## PtSeTe in P3m1, sheet, 2 layers
PBE+D3(BJ) results
cleavage energy: 0.89 J/m2

## InGaSb<sub>2</sub>(010) surface in Cm, No. 8, t<sub>film</sub> = 8.5 Å
PBEsol results
mean distance to the nearest neighbour: 2.857 Å
distance between the film's outermost nuclei: 6.141 Å
shortest distance between two atoms: 2.768 Å

## AlCu in P-6m2, No. 187
r2SCAN+D4 results
density of states within about 0.2 eV of the Fermi level: 0.220 states/eV per atom
mean Fermi velocity: 8.499 10⁵ m/s

## Al<sub>2</sub>NP in R3m, No. 160, Si-on-P substitution, substitution level 1/7
PBEsol results
lattice constant a: 3.398 Å
lattice constant c: 17.80 Å
mean distance from the doped site to its 4 nearest neighbours: 2.343 Å
change in volume per atom: -0.931 %

## CsCl-type TiCo(110) surface, t<sub>film</sub> = 4.2 Å
vdW-DF results
remark: doubtful: it includes the strain energy of another functional's geometry
surface energy: 1.85 J/m2

## SnPtS4 in P2/m, neutral S-on-Pt antisite, under -2.25% of biaxial strain in the (001) plane ({10-10} on the underlying hexagonal axes), 24-atom cell, from the pure elements
PBEsol results
remark: doubtful: it includes the strain energy of another functional's geometry
formation energy: 2.23 eV

## CdAs<sub>2</sub> in I4<sub>1</sub>22, No. 98
PBEsol results
elastic constant C44: 31.77 GPa
Poisson's ratio (Hill average): 0.303

## Ga<sub>2</sub>AlP<sub>3</sub>(010) surface in Imm2, No. 44, t<sub>film</sub> = 11.7 Å
PBE0@PBE results
electron affinity: 3.76 eV